HfO2 [Pca21], Si on Hf's site next to Zr on Hf's site, charge -1, C1 symmetry, atom: the defect's Si, with 3 O as neighbours by r2SCAN → single-atom spring constant k_max along the stiffest direction with all other atoms clamped 30.3 eV/Å², second-largest eigenvalue of the single-atom Hessian (all other atoms frozen) 25.1 eV/Å², on-site force constant along the softest direction (all other atoms fixed) 18.2 eV/Å²
β-Si3N4(0001) (6.0 OH/nm², 6.0 NH/nm²), C atom (bonded to 3 H and C; 1.8 Å above the adsorbate-free surface's top heavy atom; one of 2 alike) of intact adsorbed GaEt3, surface coverage 0.67 nm⁻² by r2SCAN ΔSCF on r2SCAN+rVV10 geometries (remark: not checked against measurements; the surface is metastable, as it has a lower form) → C 1s XPS chemical shift vs. C bonded to 3 H and one C in gaseous TEGa -0.79 eV, initial-state part of the C 1s shift (relative to C bonded to 3 H and C in gaseous GaEt3) 0.29 eV, final-state (screening) component of the C 1s core-level shift relative to C bonded to 3 H and one C neighbour in gaseous triethylgallium -1.08 eV
one additional S atom incorporated in an amorphous W2N matrix, averaged over supercells, no ZPE correction by PBEsol on rescaled r2SCAN geometries (remark: not checked against measurements; a site's energy may be too low, if the glass itself settled; a cell of the glass isn't fully settled; a most stable site has a host atom moved to another place, and a lower one may have been missed; the glass itself settled at a site, which makes this unsure; a learned potential made the glass) → solution energy per atom at the energetically most favourable site, relative to spin-triplet S2(g) -2.11 eV
gaseous YCl2(OSiMe3)⁻, doublet, anion of: dichloro(trimethylsiloxo)yttrium by ωB97X-D3(BJ) → energy of zero-point vibrations 3.183 eV
germanium dangling bond back-bonded to three oxygen atoms near the interface of GeO2 with Ge(001), 3.7 Å into the amorphous GeO2 from interface 2, total charge 0, reaction: Ge-H + HCl → Ge-Cl + H2 by r2SCAN + harmonic transition-state theory (remark: one path at one site in one model; an end point may not be fully relaxed; only H's modes are counted; no tunnelling; not checked against measurements) → KIE (k_H/k_D) of the reverse reaction at 125 °C 2.5, KIE (k_H/k_D) of the reverse reaction at 400 °C 2.2
dissociation of TiCl4* into TiCl3* and Cl* on the Si-terminated C54 TiSi2(111) surface precovered with 5.9 I atoms/nm², lateral cell area: 1.36 nm² by optB88-vdW//rev-vdW-DF2 (remark: the same calculation in rev-vdW-DF2 missed its lab check on clean surfaces' barriers; the layer has a lower arrangement that the search missed; only an estimate, as no saddle converged; it binds differently on the clean surface) → change in transition-state energy from the clean surface, with both energies relative to the gas 0.49 eV
cadmium telluride (CdTe), H_i–V_Te pair, charge -1, C2v symmetry, atom: the defect's H, with 2 Cd as neighbours by r2SCAN (remark: the cell may be too small) → highest local vibrational mode (LVM) frequency with only this atom allowed to move 1215 cm^-1, Einstein wavenumber along the intermediate principal axis (all other atoms fixed) 571 cm^-1, lowest vibrational wavenumber from the single-atom partial Hessian (all other atoms frozen) 481 cm^-1
gaseous Hf(OiPr), name: isopropoxohafnium by binary-encounter-Bethe (BEB) theory on Hartree-Fock orbitals with an ωB97M-V threshold (remark: not checked against measurements; its ionization threshold is unsure) → electron-impact ionisation rate coefficient for Maxwellian electrons at kT = 2 eV 3.2e-15 m³/s, electron-impact ionisation rate coefficient for Maxwellian electrons at kT = 5 eV 4.5e-14 m³/s
gas-phase dissociative electron attachment e⁻ + Mg(SiMe3)Cl → MgCl⁻ + SiMe3 by CCSD(T)//ωB97X-D3(BJ) (remark: not checked against measurements) → 0 K thermochemical limit for the reaction 0.90 eV
otherwise H-covered diamond(001)-2×1, reaction H(g) + NH2* → NH* + H2(g) (abstraction by a radical) at a surface C atom, co-adsorbed H on an adjacent C, slab supercell with 1.01 nm² surface area per side by transition-state theory on ωB97M-V//r2SCAN+rVV10 with a CCSD(T) cluster correction (remark: r2SCAN+rVV10 missed its lab check on barriers) → log10 of the rate in s⁻¹ per unoccupied site for gas-phase reactant at 1 Torr crossing the barrier at 700 °C 3.1, log10 of the rate in s⁻¹ per unoccupied site for gas-phase reactant at 1 Torr crossing the barrier at 900 °C 3.4, log10 of the rate in s⁻¹ per unoccupied site for gas-phase reactant at 1 Torr crossing the barrier at 1100 °C 3.7
a single Y adatom on Ti(0001) by r2SCAN+rVV10 (remark: this method missed its lab check on barriers) → activation energy for adatom hopping along the easiest direction 0.071 eV
amorphous In-Ga-Zn oxide (In:Ga:Zn = 3:1:2), O atom (bonded to 1 In and 3 Zn; 2.72 Å from the defect) at an O vacancy with one H 2.8 Å away (charge -1; as H on metal; the missing O was bonded to 1 In, 1 Ga and 2 Zn; the metals nearest to the vacant site are Ga at 1.5 Å, In at 1.8 Å, Zn at 2.7 Å, Zn at 2.9 Å and Zn at 3.0 Å) by r2SCAN (remark: such values missed their lab check; a learned potential made the glass; it may ionize in a larger cell; metals trap two of the electrons, and in HSE06 such forms are almost never as stable as charge +1) → oxygen-17 quadrupolar coupling C_Q 3.26 MHz, EFG asymmetry parameter η 0.74
bulk GaF3 [R-3c], etch reaction GaF3(s) + iPrOH(g) → GaF2(OiPr)(g) + HF(g) by ωB97M-V//r2SCAN+rVV10 (remark: only r2SCAN+rVV10 has a lab check's verdict) → net reaction energy per atom removed 2.88 eV
Si(GeH3)(OH)2-GeH3 + F⁻ in water, first intermediate of Si-Ge bond cleavage (cluster model of SiGe), 1 further explicit water, etchant at 1 mol/L, associative path; at this point: adduct by B3LYP-D4/C-PCM → Si–Ge distance to the leaving group 2.423 angstrom, Si–F distance to the incoming group 1.766 angstrom, ∠(new ligand–central atom–leaving group) 87 degrees
amorphous Ga-Zn-O with Ga:Zn = 1:2, O atom (bonded to 1 Ga and 2 Zn; 2.58 Å from the defect) at interstitial H (charge -1; as H on metal; nearest metals Zn at 1.6 Å, Zn at 1.7 Å, Zn at 2.3 Å, Zn at 2.5 Å and Ga at 2.9 Å) by LAK on r2SCAN geometries (remark: such values missed their lab check; a learned potential made the glass; usually not the lowest form at this charge) → oxygen-17 quadrupolar coupling C_Q 4.16 MHz
zinc-blende GaAs [F-43m], Na on Ga's site, charge -1, spin 1/2, about C3v symmetry, nucleus: Ga with 4 As at 2.45 to 2.46 Å, 4.2 Å from the atom with the most spin, mean of 3 alike by PBEsol on HSE06 geometries → Voronoi atomic spin population ρ 0.000 electrons
elementary step MoCl5* → MoCl4* + Cl* on Al-covered Mo(321) with 5.4 preadsorbed Al atoms per nm², lateral cell area: 1.11 nm² by harmonic transition-state theory on optB88-vdW//rev-vdW-DF2 (remark: the same calculation in rev-vdW-DF2 missed its lab check on clean surfaces' barriers; it may split as it lands; may be too fast, as any rise to the separated fragments isn't counted) → lg(k_fwd/s⁻¹) at 200 °C 11.5, lg(k_fwd/s⁻¹) at 300 °C 11.6, lg(k_fwd/s⁻¹) at 400 °C 11.7
O2 adsorbed on Cl-precovered Ir(111) with 7.8 Cl atoms per nm², lateral cell area: 1.03 nm² by rev-vdW-DF2 (remark: the layer rearranges into a higher form than its reference, and a lower one may exist; the search may have missed a lower arrangement of the layer) → net Bader charge of the adsorbate -0.65 e, work function change upon adsorption, ΔΦ 0.14 eV, highest harmonic vibrational frequency of the adsorbate 707 cm^-1
cubic cobalt disilicide (CoSi2) [Fm-3m], randomly located carbon interstitial defects (C_i), 12.1 per 100 lattice sites, begun on the site that a DFT search chose, begun with parallel moments by PBEsol (remark: the interstitials may not be on their most stable site; many defects may have changed form on relaxing; some light atoms bonded to each other; not fully relaxed) → average magnitude of the atomic magnetic moments 0.00 Bohr magnetons, max. abs. site magnetic moment 0.00 Bohr magnetons
gallium nitride (GaN), N_i–Mn_Ga pair, charge -1, spin 2, about Cs symmetry, nucleus: Ga with 4 N at 1.92 to 1.96 Å, 3.19 Å from the atom with the most spin, mean of 2 alike by DD-PBE0 on HSE06 geometries → ⁶⁹Ga nuclear quadrupole coupling eQV_zz/h -13.4 MHz, Voronoi atomic spin population ρ 0.007 electrons
a-InGaZnO4 obtained at a quenching rate of 270 K ps⁻¹, O atom (neighbours Ga at 1.92 Å (which has 4 O), Zn at 2.16 Å (4 O), In at 2.16 Å (6 O), In at 2.23 Å (5 O); 1.53 Å from the defect) at an O vacancy (charge +2; the missing O was bonded to 1 In and 2 Ga; nearest metals Ga at 2.0 Å, In at 2.1 Å, In at 2.8 Å, Ga at 3.0 Å and Ga at 3.1 Å), broadened by 1 eV, energy scale aligned to the experimental peak of ZnO by r2SCAN with a full core hole (remark: such values missed their lab check; a learned potential made the glass) → leading-edge position of the O K-edge XAS at σ_abs = 0.25 Mb 532.27 eV, O K-edge XAS intensity-weighted average energy (IWAE, 528–548 eV) 538.05 eV, 1st peak energy in O K-XANES (of 2 peaks) 533.9 eV, O K-edge XAS peak position (peak 2 of 2) 537.7 eV
non-crystalline La2Si2O7, reaction La-O + H2S → La-SH + H-O of one molecule with one La-O bond, single typical site, bond length 2.51 Å, first shell of target La: 8 O, of leaving O: 1 Si and 3 La, angles to the bond at O: 103°, 106°, 118° by r2SCAN+rVV10 (remark: this method missed its lab check on reaction energies; a learned potential made the glass; other bonds change too; the search is unsure in glasses with a metal; the molecule splits at another bond first; the attacked bond doesn't fully break; counted from a lower form of the glass) → overall reaction energy from the free gas molecule and guest-free glass to the product (negative if downhill) 0.69 eV
hafnon (hafnium silicate), H_i–B_Si pair, charge +1, spin 1/2, about C1 symmetry, nucleus: O with 1 B at 1.42 Å and 2 Hf at 2.15 to 2.22 Å, 2.49 Å from the atom with the most spin by PBEsol on HSE06 geometries → isotropic hyperfine parameter a for ¹⁷O -4.17 MHz, anisotropic ¹⁷O hyperfine coupling constant b (A∥ = a + 2b) -13.2 MHz, nuclear quadrupole coupling constant of ¹⁷O -3.13 MHz, Voronoi atomic spin population ρ 0.084 electrons
(CH3)3CNH2(ads) → CH3C(CH2)(CH3)NH2(ads) + H(ads) on MeCp-covered Ru(0001) (1.9 MeCp/nm²), lateral cell area: 1.59 nm² by harmonic transition-state theory on optB88-vdW//rev-vdW-DF2 (remark: the same calculation in rev-vdW-DF2 missed its lab check on clean surfaces' barriers; may be too fast, as any rise to the separated fragments isn't counted) → lg(k_fwd/s⁻¹) at 200 °C 5.0, lg(k_fwd/s⁻¹) at 300 °C 6.3, lg(k_fwd/s⁻¹) at 400 °C 7.2